1. SnZrSe4 (P2/m, #10), 2D sheet, 1 monolayer: r2SCAN meta-GGA DOS near EF (about ±0.2 eV) 0.164 states/eV per atom
2. LiGe(001) (I4_1/amd, #141), 17.1 Å thick layer: DFT (PBEsol) DOS near EF (about ±0.2 eV) 0.209 states/eV per atom
3. delta′-dititanium nitride(001), 8.8 Å thick layer: DFT (PBE) DOS near EF (about ±0.2 eV) 0.583 states/eV per atom
4. Ti2CN (P4/mmm, #123): DFT-LDA DOS near EF (about ±0.2 eV) 0.310 states/eV per atom, average Fermi velocity 6.043 10⁵ m/s
5. PdTe2 (palladium ditelluride), (10-10) slab, thickness ≈ 11 Å, S substituted for the outermost Te: PW91 DOS near EF (about ±0.2 eV) 0.420 states/eV per atom
6. CoIrGeSi(100) (P2_1, #4), 9.3 Å thick layer: r2SCAN meta-GGA DOS near EF (about ±0.2 eV) 0.748 states/eV per atom
7. Al2Ti4CN(10-10) (P-3m1, #164), 7.9 Å thick layer: DFT (PBE) DOS near EF (about ±0.2 eV) 0.747 states/eV per atom
8. Zr2TiNbN4 (C2/m): DFT (PBE) DOS near EF (about ±0.2 eV) 0.392 states/eV per atom
9. pyrite palladium diselenide(001), 9.4 Å thick layer: DFT (PBEsol) DOS near EF (about ±0.2 eV) 0.408 states/eV per atom
10. Sc2YN3 (I4/mmm, #139): AM05 DOS near EF (about ±0.2 eV) 0.026 states/eV per atom
11. HfNiSi2 (Pmn21), (100) surface, 3.8 Å film: r2SCAN meta-GGA DOS near EF (about ±0.2 eV) 0.355 states/eV per atom
12. RuNiGeSi (P21/m), (001) surface, 12.9 Å film: DFT (PBE) DOS near EF (about ±0.2 eV) 0.359 states/eV per atom
13. Cu2Ti(001) (Cmcm, #63), 10.9 Å thick layer: r2SCAN+rVV10 DOS near EF (about ±0.2 eV) 0.631 states/eV per atom
14. VSi (Amm2, #38): revPBE DOS near EF (about ±0.2 eV) 0.562 states/eV per atom, average Fermi velocity 4.337 10⁵ m/s
15. NbTiO4(100) (P-42_1m, #113), 7.2 Å thick layer: DFT (PBE) (remark: doubtful) DOS near EF (about ±0.2 eV) 0.255 states/eV per atom
16. Pb2CGe(10-10) (P6_3mc, #186), 7.1 Å thick layer: DFT (PBE) DOS near EF (about ±0.2 eV) 0.502 states/eV per atom
17. Sc2LuN3(10-10) (P-3m1, #164), 5.6 Å thick layer: DFT (PBEsol) (remark: doubtful) DOS near EF (about ±0.2 eV) 0.392 states/eV per atom
18. CoFeB2(100) (Pmn2_1, #31), 9.0 Å thick layer: r2SCAN meta-GGA (remark: doubtful) DOS near EF (about ±0.2 eV) 0.490 states/eV per atom, spin polarization near the Fermi level -18.13 %, largest single-site spin moment (m_max) 2.332 μB
19. ZrGeSi (Fdd2, #43): DFT-LDA DOS near EF (about ±0.2 eV) 0.348 states/eV per atom
20. W2V, (001) slab, parent-cubic {110} orientation, thickness of about 13 Å, with replacement of the outermost tungsten by rhenium: DFT-LDA DOS near EF (about ±0.2 eV) 0.590 states/eV per atom
21. MoVH (Cm, #8): DFT (PBE) DOS near EF (about ±0.2 eV) 0.403 states/eV per atom, average Fermi velocity 5.318 10⁵ m/s, G_Hill 85.08 GPa, VRH Young's modulus 225.8 GPa, Poisson's ratio (Voigt–Reuss–Hill average) 0.327, longitudinal sound velocity vl (polycrystalline) 6.541 km/s
22. CuNiRu (I4mm, #107): r2SCAN meta-GGA DOS near EF (about ±0.2 eV) 1.199 states/eV per atom, average Fermi velocity 2.866 10⁵ m/s
23. Ti2SiGe(100) (C2/m, #12), 6.5 Å thick layer: DFT-LDA DOS near EF (about ±0.2 eV) 0.666 states/eV per atom
24. HfTiSi2 (Pmn21): PW91 DOS near EF (about ±0.2 eV) 0.277 states/eV per atom